DFT results

formula	symmetry	case	theory	remark	result
alpha-Ge	-	complex of a substitutional P dopant and a H interstitial defect, at the measured lattice, charge 0, C3v symmetry, local vibrational mode: the highest of 4, mainly a stretch of Ge-H	r2SCAN meta-GGA	the structure may be metastable in r2SCAN	harmonic frequency shift on replacing the defect's hydrogen with deuterium -510.4 1/cm; harmonic H/D frequency ratio with the defect's H replaced by D 1.407
4H-SiC	No. 186	complex of a Ga-on-Si substitution and the C self-interstitial, 4H polytype, charge -1, Cs symmetry, local vibrational mode: the 2nd highest of 2, in a phonon gap	r2SCAN meta-GGA	its lab check passed, but had no case like this	Δω$_{harm}$ (¹²C→¹³C at defect C) -3.1 1/cm
monoclinic InGaZnO$_4$	No. 10	complex of an Al-on-Ga substitution and the O self-interstitial, Ga and Zn ordered in rows, charge 0, Cs symmetry, local vibrational mode: the highest of 2, mainly a stretch of O-O	r2SCAN meta-GGA	its lab check passed, but had no case like this	change in harmonic vibrational frequency upon ¹⁸O labeling of the ¹⁶O atom of the defect -25.6 1/cm; harmonic mode shift Δν upon ¹⁸O labeling of one ¹⁶O site 1.45 Å away from the defect O -29.4 1/cm
diamond cubic Si	Fd-3m	B on Si's site next to Sn on Si's site, charge -1, C3v symmetry, local vibrational mode: the 2nd highest of 2	r2SCAN meta-GGA	-	¹¹B→¹⁰B isotope shift of the harmonic frequency for the defect's B atom 23.2 1/cm
zinc-blende Si$_{0.5}$Ge$_{0.5}$	-	complex of a B-on-Si substitution and a missing Si atom, an ordered alloy, charge -1, Cs symmetry, local vibrational mode: the highest of 3, mainly a stretch of Ge-B	r2SCAN meta-GGA	a nearby empty level may soften the modes too much; another spin is lower in r2SCAN	¹¹B→¹⁰B isotope shift of the harmonic frequency for the defect's B atom 25.5 1/cm
monoclinic HfO$_2$	No. 14	N-on-O substitution, charge +4, at a 3-fold site of O, C1 symmetry, local vibrational mode: the 2nd highest of 2, an asymmetric O-N-O stretch	r2SCAN meta-GGA	its lab check passed, but had no case like this	harmonic ¹⁴N → ¹⁵N isotope shift for the defect N atom -18.5 1/cm
cubic In$_2$O$_3$	-	complex of a C-on-O substitution and a C-on-O substitution, charge +4, C1 symmetry, local vibrational mode: the 5th highest of 6 found about its light atoms, shared by the defect's C and C	r2SCAN meta-GGA	its lab check passed, but had no case like this; further local modes may be missing	harmonic vibrational frequency shift on substituting ¹³C for both ¹²C atoms of the defect -23.7 1/cm
α-quartz SiO$_2$	-	complex of a B-on-Si substitution and a Li interstitial defect, charge 0, C1 but nearly C2 symmetry, local vibrational mode: the 4th highest of 4, in a phonon gap	r2SCAN meta-GGA	its lab check passed, but had no case like this; may lie within the host's longitudinal optical band	¹¹B→¹⁰B isotope shift of the harmonic frequency for the defect's B atom 29.1 1/cm
beta-Si$_3$N$_4$	No. 176	complex of a C-on-Si substitution and an O-on-N substitution, charge +1, Cs symmetry, local vibrational mode: the 3rd highest of 3, in a phonon gap	r2SCAN meta-GGA	its lab check passed, but had no case like this; may lie within the host's longitudinal optical band	Δω$_{harm}$ (¹²C→¹³C at defect C) -3.5 1/cm; change in harmonic vibrational frequency upon ¹⁸O labeling of the ¹⁶O atom of the defect -3.4 1/cm
wurtzite GaN	No. 186	F interstitial defect, charge +1, C1 symmetry, local vibrational mode: the 2nd highest of 2, in a phonon gap	r2SCAN meta-GGA	its lab check passed, but had no case like this	change in harmonic vibrational frequency upon ¹⁵N labeling of one ¹⁴N located 1.52 Å from the F of the defect -5.8 1/cm
2H-WS$_2$	-	H interstitial defect, 2H polytype, at the measured lattice, charge -1, Cs symmetry, local vibrational mode: the 4th highest of 4, mostly of atoms other than the defect's H, in a phonon gap	r2SCAN meta-GGA	its lab check passed, but had no case like this	harmonic frequency shift on replacing the defect's hydrogen with deuterium -3.1 1/cm; harmonic H/D frequency ratio with the defect's H replaced by D 1.013; Δω$_{harm}$ (³²S → ³⁴S, one S at 1.48 Å from the defect H atom) -5.3 1/cm
monoclinic ordered Hf$_{0.5}$Zr$_{0.5}$O$_2$	No. 7	complex of a C-on-O substitution and a H interstitial defect, polar orthorhombic phase, Hf and Zr in alternate (001) planes, charge +3, at a 3-fold site of O, C1 symmetry, local vibrational mode: the 3rd highest of 5, a bend or wag of H across its bond to C	r2SCAN meta-GGA	the structure may be metastable in r2SCAN	harmonic frequency shift on replacing the defect's hydrogen with deuterium -229.7 1/cm; harmonic H/D frequency ratio with the defect's H replaced by D 1.236; Δω$_{harm}$ (¹²C→¹³C at defect C) -8.5 1/cm